Task: estimate the B3LYP-D4/C-PCM result for Si(OH)3-OSO2OH (solvent: water) (dash indicates the target bond, before onset of attack).
Answer: Si–O_LG distance (LG: leaving group) 1.697 Å

Q: What does B3LYP-D4/C-PCM give for the fourth transition state in the aqueous cleavage of the Si-O bond of SiF3-OSi(OH)2F (a cluster model of SiO2) by HF (3 further explicit waters, etchant at 1 mol/L, associative path; at this point: Si-O breaks)?
A: The Si–O_LG distance (LG: leaving group) is 3.191 Å and the absolute value of the imaginary frequency is 43 cm-1.

Q: What does B3LYP-D4/C-PCM give for the second transition state in the aqueous cleavage of the Si-O bond of Si(OH)F2-OSiH3 (a cluster model of SiO2) by HO2⁻ (keeping its O-O bond) (3 further explicit waters, etchant at 1 mol/L, associative path; at this point: Si-O forms)?
A: The Si–O_LG distance (LG: leaving group) is 1.675 Å, the absolute value of the imaginary frequency is 62 cm-1, the r(Si–O, forming) is 2.554 Å and the ∠(forming bond, bond to LG) is 177 deg.

Task: estimate the B3LYP-D4/C-PCM result for the fifth transition state in the aqueous cleavage of the Si-O bond of SiF3-OSiH3 (a cluster model of SiO2) by HO2⁻ (keeping its O-O bond) (3 further explicit waters, etchant at 1 mol/L, associative path; at this point: Si-O breaks).
Answer: Si–O_LG distance (LG: leaving group) 2.718 Å and absolute value of the imaginary frequency 47 cm-1

Task: estimate the ωB97X-D3(BJ) result for gaseous Si(O)MeCl⁻ (doublet, anion of: chloro(methyl)oxosilicon).
Answer: Si–O interatomic distance 1.554 Å, Si–C interatomic distance 1.910 Å, Si–Cl interatomic distance 2.201 Å, C-Si-Cl bond angle 99 deg, C-Si-O bond angle 116 deg and Cl-Si-O bond angle 115 deg

Q: What does B3LYP-D4/C-PCM give for the second transition state for Si–O bond cleavage in Si(OH)2F-OSiH3 (SiO2 cluster model) by NH3 in aqueous solution (3 further explicit waters, etchant at 1 mol/L, associative path; at this point: Si-O forms)?
A: The Si–O_LG distance (LG: leaving group) is 1.715 Å, the absolute value of the imaginary frequency is 55 cm-1, the r(Si–O, forming) is 2.982 Å and the ∠(forming bond, bond to LG) is 82 deg.

Task: estimate the B3LYP-D4/C-PCM result for the first transition state in the aqueous cleavage of the Si-O bond of Si(OH)3-OGa(OH)2(H2O) (a cluster model of a silicate of Ga) by water (3 further explicit waters, in pure water, associative path; at this point: Si-O forms).
Answer: Si–O_LG distance (LG: leaving group) 1.751 Å, absolute value of the imaginary frequency 134 cm-1, r(Si–O, forming) 2.254 Å and ∠(forming bond, bond to LG) 177 deg

Task: estimate the B3LYP-D4/C-PCM result for INT2 for Si–O bond cleavage in Si(OH)2F-OSi(OH)3 (SiO2 cluster model) by aqueous H2F3⁻ (3 further explicit waters, etchant at 1 mol/L, associative path; at this point: adduct).
Answer: Si–O_LG distance (LG: leaving group) 1.934 Å

Q: What does B3LYP-D4/C-PCM give for the second transition state in the aqueous cleavage of the Si-O bond of SiH2(SiH3)-OH (a cluster model of silicon) by HF (3 further explicit waters, etchant at 1 mol/L, associative path; at this point: 2 H transfers)?
A: The Si–O_LG distance (LG: leaving group) is 1.824 Å and the absolute value of the imaginary frequency is 422 cm-1.

Q: What does B3LYP-D4/C-PCM give for the intermediate in the aqueous cleavage of the Si-O bond of Si(OSiH3)2(CH3)-OSiH3 (a cluster model of a low-k organosilicate) by OH⁻ (3 further explicit waters, etchant at 1 mol/L, associative path; at this point: adduct)?
A: The Si–O_LG distance (LG: leaving group) is 1.835 Å.

Task: estimate the B3LYP-D4/C-PCM result for the first transition state in the aqueous cleavage of the Si-O bond of Si(OSiH3)2(OH)-OSiH3 (a cluster model of SiO2) by HO2⁻ (keeping its O-O bond) (3 further explicit waters, etchant at 1 mol/L, associative path; at this point: Si-O forms).
Answer: Si–O_LG distance (LG: leaving group) 1.633 Å, absolute value of the imaginary frequency 117 cm-1, r(Si–O, forming) 2.517 Å and ∠(forming bond, bond to LG) 76 deg

Task: estimate the B3LYP-D4/C-PCM result for the fourth intermediate in the aqueous cleavage of the Si-O bond of Si(OH)3-OB(OH)3⁻ (a cluster model of borosilicate glass) by HF with H3O⁺ (3 further explicit waters, etchant at 1 mol/L, its parts already together, associative path; at this point: adduct).
Answer: Si–O_LG distance (LG: leaving group) 1.918 Å, Si–F distance to the incoming group 1.703 Å and entering group–reaction centre–leaving group bond angle 177 deg